First-principles data

We ran r2SCAN+rVV10 on F2 adsorbed on amorphous Al2O3 with 7.2 OH per nm² (coverage 0.90 per nm², intact) (remark: not checked against measurements; one small patch, and a learned potential made the glass; the surface is metastable, as it has a lower form; at best metastable, as a reacted form is lower in r2SCAN+rVV10) and found that its adsorption energy (negative if bound) is -0.62 eV.